* ErCu2P2 [P-3m1], (0001) surface: RPBE RPBE activation energy for NH$_3$ dissociation from the gas phase 1.57 eV, activation barrier E$_a$ for NH$_3$(ads) dissociation calculated with the RPBE functional 1.88 eV, RPBE transition-state energy for NH$_3$ dissociation 1.57 eV, RPBE molecular adsorption energy of NH$_3$ -0.31 eV, E$_{ads}$(dissociated NH$_3$, adjacent fragments, RPBE) 1.50 eV
* tetragonal NbO(PO$_4$): r²SCAN r2SCAN electronic dielectric constant 3.81
* HO–Si–O–Si(NH)–OH dimers at −1% strain: PBE destabilization energy from strain and crowding 0.52 eV per dimer, IP 4.45 eV
* monoclinic Ca$_{11}$Te$_9$Br$_4$ [C2/m, #12]: r2SCAN+rVV10 atomic volume 33 Å3/atom
* H|Ge2Si2|CN with 14.5×10¹² holes per cm²: our DFT code (LDA, charged gate) Stark shift ΔE$_g$ 101 meV
* CsRh3Pb5 [P6/mmm], (0001) surface: PBE work function φ 1.8 eV
* orthorhombic LaPtGe [Pmmn, #59]: r²SCAN magnetization M 0.0 Bohr magnetons per atom
* LuCu2ScO4 [Pnnm], no spin: r²SCAN enthalpy of formation -2.6 eV/atom
* rhombohedral TiCl$_2$ [R$\bar{3}$m, #166]: HSE06+D3 theoretical minimum direct energy gap 1.49 eV, ρ$_{calc}$ 3.46 g/cm³, energy relative to competing phases 92 meV per atom [lab value: TiCl2 (P-3m1): density 3.13 g/cm³ (298 K)]
* HfO2: monoclinic HfO2 with 2 N and 1 O added, structure efdc2d: r²SCAN E − E$_{initial}$ -3.82 eV
* crystal of GaAs with magnesium doping of 10^17.3 per cm³, thermally annealed at 600 °C following 1000 °C growth at anion share 0 under hydrogen at 10^−4 bar: VASP (PBEsol) (remark: in holes, at the solubility limit) log10 of the maximum achievable doping in cm⁻³ 19.75
* orthorhombic K$_2$Cu$_9$S$_6$ [Pmm2, #25]: r²SCAN energy relative to competing phases 23 meV per atom, N(E$_F$) 0.21 per eV per atom
* Cd-doped InP (4×10¹³ cm⁻³) under +0.6% strain: VASP (r2SCAN) (remark: the next with an even envelope) energy difference between the ground state and the next level 28.2 meV
* trigonal TiNi$_2$P$_2$ [P$\bar{3}$m1, #164]: r²SCAN magnetization M 0.1 Bohr magnetons per atom
* monoclinic RbLiZnO$_2$ [C2/m, #12], H interstitial: the study of a defect in DD-RSH-CAM (on r2SCAN's structures) DD-RSH-CAM donor level of H$_i$ below the conduction band minimum 1.22 eV, DD-RSH-CAM acceptor transition level of the defect relative to the valence band maximum 4.50 eV, deepest defect level from the nearest band edge (DD-RSH-CAM) 1.22 eV
* tetragonal PbMnO$_3$ [P4mm, #99]: r2SCAN+U atomic volume 12 Å3/atom